Calculated properties

Within GGA-PBEsol, BeAg2SnTe3S in P1 is found to have a conduction-band effective mass of 0.22 mₑ.